Computed values

Within vdW-DF-C09, the point defect Pt_Mg in B3 magnesium selenide (substituted fraction x = 1/27) is found to have a total magnetization of the cell of 2 μB and a maximum local spin moment of 1.018 μB.

the (11-20) Ba2TlPCl2 surface (P-6m2) (slab thickness = 8.9 Å) was studied in DFT (r2SCAN), where its ionization potential equals 2.85 eV.

The point defect Hf_Nb in Nb4Mo5 (I4/mmm) (substituted fraction x = 1/12) was studied in r2SCAN+rVV10+SOC (remark: doubtful: it includes the strain energy of another functional's geometry), where its substitution energy equals 0.30 eV.

The point defect As_P in LiEuPSe4 (Ama2) (dopant: As, 16.7%) was studied in DFT (PBEsol), where its lattice constant a equals 9.663 angstrom, its unit cell dimension b equals 9.725 angstrom, its lattice parameter c equals 7.244 angstrom and its relative change in mean atomic volume equals 0.570 %.